First-principles data

At the harmonic transition-state theory on optB88-vdW//rev-vdW-DF2 level, the bond-breaking step CH3CH2I* → C2H5* + iodine adatom on molybdenum (110) with a preadsorbed (CH3)3CN density of 2.9 nm⁻² (1.75 nm² cell) (remark: the same calculation in rev-vdW-DF2 missed its lab check on clean surfaces' barriers) shows a log10 of the forward rate constant in s⁻¹ (200 °C) of 9.6, a log10 of the forward rate constant in s⁻¹ (300 °C) of 10.1, a log10 of the forward rate constant in s⁻¹ (400 °C) of 10.5 and a log10 of the backward rate constant in s⁻¹ (300 °C, per site at unit coverages) of -5.8.
At the rev-vdW-DF2//r2SCAN+rVV10 level, the reaction 1/2 H2(g) → H(surface) on initially clean GaAs(110) after adsorption of 11.8 H atoms per nm² (1.35 nm² cell) (remark: r2SCAN+rVV10 missed its lab check on metals; a rebuilt layer, which a real surface needn't reach) shows a mean reaction energy (from zero up to this coverage) of 0.04 eV and a mean reaction energy (from 8.9 per nm² up to this coverage) of 0.40 eV.
According to r2SCAN with a full core hole, an O atom (neighbours Zn at 1.86 Å (which has 4 O), Zn at 1.88 Å (4 O), Zn at 1.91 Å (4 O)) in amorphous Ga-Zn oxide (Ga:Zn = 1:2) (defect-free, quenched sample 5, 1 eV broadening, energy scale calibrated to ZnO's measured peak) (remark: not checked against measurements; a learned potential made the glass) has a peak cross-section of the O K-edge absorption (1st of 5 peaks) of 0.96 Mb, a peak cross-section of the O K-edge absorption (2nd of 5 peaks) of 0.92 Mb, a peak cross-section of the O K-edge absorption (3rd of 5 peaks) of 0.57 Mb, a peak cross-section of the O K-edge absorption (4th of 5 peaks) of 0.44 Mb and a peak cross-section of the O K-edge absorption (5th of 5 peaks) of 0.45 Mb.
According to r²SCAN, an O atom (bonded to 3 In; 3.31 Å from the defect) at an O vacancy with one H 2.4 Å away (charge -1; as H on metal; the missing O was bonded to 1 In, 1 Ga and 2 Zn; the metals nearest to the vacant site are Zn at 1.5 Å, Zn at 1.6 Å, In at 2.0 Å, Ga at 3.0 Å and Ga at 3.6 Å) in amorphous 1:1:2 indium-gallium-zinc oxide (remark: not checked against measurements; a learned potential made the glass; it may ionize in a larger cell; metals trap two of the electrons, and in HSE06 such forms are almost never as stable as charge +1; includes a lasting rearrangement of the glass; without the cell's charged background, about 0.2 eV higher per unit of positive charge; with the core hole its sign may differ) has an initial-state O 1s binding-energy shift (relative to its element's mean in the defect-free film) of -0.22 eV and an initial-state O 1s binding-energy shift (relative to the same atom without the defect) of 0.05 eV.
According to RPBE//rev-vdW-DF2, I transfer from adsorbed SiHI3 to the Mo/Si-terminated tetragonal MoSi2(110) surface to give SiHI2* and I* (remark: it probably has a faster way to split; further bonds break past the saddle) has an activation barrier from the adsorbed reactant of 0.30 eV and an energy of the transition state relative to the gas-phase reactant of -1.12 eV.
According to r2SCAN with half a core hole, an O atom (neighbours Ga at 1.77 Å (which has 4 O), Ga at 1.78 Å (4 O); 1.89 Å from the defect) at an O vacancy (charge +2; the missing O was bonded to 3 Ga; nearest metals Ga at 2.4 Å, Ga at 2.7 Å, Ga at 2.8 Å, Ga at 3.0 Å and Ga at 3.0 Å) in am-Ga2O3 (remark: such values missed their lab check; a learned potential made the glass) has a shift of the onset of the O K-edge absorption (relative to the same atom without the defect) of -0.82 eV and a shift of the centroid of the O K-edge absorption (relative to the same atom without the defect) of -0.11 eV.
According to r2SCAN on HSE06 geometries, Mg on Hf's site next to Mg on Hf's site in HfO2 [Pca21] (charge -1, spin 1/2, about C1 symmetry, nucleus: O with 3 Hf at 2.12 to 2.21 Å and 1 Mg at 2.16 Å, 2.99 Å from the atom with the most spin) (remark: this charge is never the stable one; the electron may be partly the host's own; in a test radical the isotropic part was over 25% off the all-electron value) has an isotropic ¹⁷O hyperfine coupling a of -6.00 MHz and an axial ¹⁷O hyperfine coupling b (A∥ = a + 2b) of -5.58 MHz.
At the RPBE on r2SCAN geometries level, vanadium substituting for molybdenum in molybdenum phosphide [P-6m2, No. 187] (remark: not checked against measurements) shows a solution energy (against bulk V and bulk Mo) of -0.33 eV.
According to r2SCAN ΔSCF on r2SCAN+rVV10 geometries, an N atom (in C3HCoNO4; bonded to H, O and Co, and to Si of the surface) of reacted Co(CO)3(NO) (turned into C3HCoNO4 (with H from the slab, on Si)) on Si(100)-(2×1) with every dimer capped by one OH and one H, the OH groups aligned on one side of the row (coverage 0.85 per nm²) (remark: not checked against measurements; the surface is metastable, as it has a lower form; other products may be lower) has an initial-state part of the N 1s shift (relative to N bonded to O and Co in gaseous Co(CO)3(NO)) of -2.43 eV.
At the r2SCAN on r2SCAN+rVV10 geometries level, a C atom (in C5O5W; bonded to O and W; one of 5 alike) of reacted W(CO)6 (split into C5O5W (on Ge) and CO (on Ge)) on bare Ge(100), with buckled dimers (p(2×2)) (coverage 0.78 per nm²) (remark: other products may be lower) shows a Bader charge of C (ground state) of 0.80 e and a range of the initial-state C 1s shifts over the like atoms (highest less lowest) of 0.40 eV.
At the r²SCAN level, AlAs:Si (F-43m, [Si] = 1.4×10²¹ cm⁻³, 6.25% of the As sublattice) (periodic array of neutral dopants, at the undoped r2SCAN lattice, no spin-orbit coupling) (remark: the same calculation in HSE06 missed its lab check) shows an optical effective mass (undoped host with as many holes in rigid bands) of 0.578 m_e and a unscreened plasma energy (undoped host with as many holes in rigid bands) of 1.80 eV.
According to PBE0-D3(BJ) on r2SCAN+rVV10 geometries, the reaction Si-O + H2 → Si-H + H-O of one molecule with one Si-O bond in amorphous SiO2 of ordinary density, built by bond switching (lowest found in a search over such bonds) (remark: barely checked against measurements; the glass is a bond-switching model; probably about 0.2 eV too low, to judge by coupled cluster on molecules; the attacked bond doesn't fully break) has a transition-state energy (relative to the free gas and the empty glass) of 1.81 eV.